Computed values

Within r²SCAN+rVV10//rev-vdW-DF2, the reaction Mo(PhEt)* + O* → Mo(cyclo[C(CHCH3)CHCHCHCHCH])* + OH* on Mo(111) (PhEt: ethylbenzene) (remark: this method puts whole depositions too far uphill) is found to have a reaction energy (each species adsorbed separately) of 0.36 eV.